| crystal | space group | system | theory | result |
|---|---|---|---|---|
| monoclinic O4Tl2W | #5 | - | r2SCAN | computed minimum vertical gap between the valence and conduction bands 3.92 eV |
| tetragonal Be12Cu8Sc4Zn3Zr2(112) slab | #139 | - | r2SCAN | surface energy per unit area 2.01 J/m² |
| HgZnSi2As4 | I-4 | interstitial H | r2SCAN+rVV10, against HSE06's band edges | donor ionization energy 0.66 eV; acceptor level position above Ev 0.85 eV; energy separation between the deepest defect level and the nearest band edge 0.66 eV; E_f(H_i⁺, EF = E_VBM) 0.96 eV |
| monoclinic Ag2AlIn2LiMg4S10 | #5 | - | HSE06 | computed minimum vertical gap between the valence and conduction bands 2.88 eV; computed band gap including spin-orbit coupling 2.87 eV |